We ran mTASK on NbRh4Al5 (P4/mmm) and found that its average DOS within approximately ±0.2 eV of the Fermi level is 0.262 states/eV per atom.
We ran r2SCAN on cubic Laves phase EuRh$_{2}$ (ε$_{biax}$ = -1.2% in the (001) plane) and found that its average DOS within approximately ±0.2 eV of the Fermi level is 2.194 states/eV per atom, its DOS spin polarization near E$_{F}$ is 77.42 %, its largest atomic spin magnetic moment is 6.423 μB, its E$_{strain}$ is 2.878 meV/atom and its half-trace of the in-plane stress tensor (compression negative) is -2.160 GPa.
When RbAsH6 (Pmmm) (at 2.5 GPa) is calculated with rVV10, the average DOS within approximately ±0.2 eV of the Fermi level is 0.088 states/eV per atom.
We ran PBEsol on TiMoCo6 (P-6m2) (-2% biaxial strain in the (0001) plane) and found that its average DOS within approximately ±0.2 eV of the Fermi level is 0.884 states/eV per atom, its E$_{strain}$ is 17.26 meV/atom and its half-trace of the in-plane stress tensor (compression negative) is -12.55 GPa.
When NbMoAl$_{6}$ (P4/mmm) (-3% uniaxial deformation along [001]) is calculated with r2SCAN, the average DOS within approximately ±0.2 eV of the Fermi level is 0.439 states/eV per atom, the E$_{strain}$ is 10.71 meV/atom and the applied uniaxial stress (σ > 0 for tension) is -7.688 GPa.
We ran GAM on MoPt$_{4}$Ni$_{3}$ (I4/mmm) (under an applied pressure of 4.5 GPa) and found that its average DOS within approximately ±0.2 eV of the Fermi level is 1.330 states/eV per atom.
When Cr$_{4}$BC (I422) (ε$_{biax}$ = -0.8% in the (001) plane) is calculated with PBEsol, the average DOS within approximately ±0.2 eV of the Fermi level is 0.845 states/eV per atom, the E$_{strain}$ is 2.212 meV/atom and the half-trace of the in-plane stress tensor (compression negative) is -4.785 GPa.
We ran r²SCAN-L on Ca$_{4}$AgSnN$_{2}$ (Amm2) and found that its average DOS within approximately ±0.2 eV of the Fermi level is 0.268 states/eV per atom.
When Sc$_{3}$Pt$_{2}$Ga (Immm) (ε$_{biax}$ = +1% in the (010) plane) is calculated with vdW-DF, the average DOS within approximately ±0.2 eV of the Fermi level is 0.549 states/eV per atom.
When Cu3NiTe4 (P-43m) is calculated with MVS, the average DOS within approximately ±0.2 eV of the Fermi level is 0.644 states/eV per atom.
We ran OFR2 on VCr$_{7}$ (P4/mmm) and found that its average DOS within approximately ±0.2 eV of the Fermi level is 0.547 states/eV per atom.
We ran HSE12s on Rh$_{7}$Ag (Fm$\bar{3}$m) and found that its average DOS within approximately ±0.2 eV of the Fermi level is 0.865 states/eV per atom, its G$_{VRH}$ is 122.0 GPa, its Young's modulus (Voigt–Reuss–Hill average) is 316.1 GPa, its C11 is 371.0 GPa, its C12 is 201.6 GPa and its C44 is 155.7 GPa.
We ran vdW-DF-cx on Ru$_{3}$Ga (Fm$\bar{3}$m) and found that its average DOS within approximately ±0.2 eV of the Fermi level is 0.945 states/eV per atom, its mean carrier speed at the Fermi energy is 2.229 10⁵ m/s, its DOS spin polarization near E$_{F}$ is -14.37 % and its largest atomic spin magnetic moment is 0.904 μB.
We ran AM05 on WInO4 (Cmmm) (+2% uniaxial strain along [010]) and found that its average DOS within approximately ±0.2 eV of the Fermi level is 0.220 states/eV per atom.
When LaPtAl$_{2}$ (Cmcm) is calculated with WC, the average DOS within approximately ±0.2 eV of the Fermi level is 0.838 states/eV per atom.
We ran HSE06 on Ti$_{6}$CoBi (Pm$\bar{3}$) (under an applied pressure of 6 GPa) and found that its average DOS within approximately ±0.2 eV of the Fermi level is 0.428 states/eV per atom.